undercoordinated Si site (one dangling bond, three bonds to Si) occupied by As instead of Si near the interface between a film of HfO₂ and its Si(001) substrate, 0.6 Å deep in Si, interface 1, top HfO₂/Si(001) interface by hybrid DFT (HSE06) (remark: one site in one model; not checked against measurements) -> passivation reaction energy (negative if exothermic) exchanging atoms with grey As and Si (Fermi level at mid-gap of Si) -1.40 eV